Calculated properties

compound & space group & system & method & E_surf [J/m^2] \\
\hline
(0001)-oriented MoPt3Ni3 surface & P63/m & 4.3 Å thick & PBEsol & 2.1 \\
(100)-oriented TiVC surface & I-4m2 & 8.2 Å thick & MACE-MPA-0 (machine-learned potential) & 2.2 \\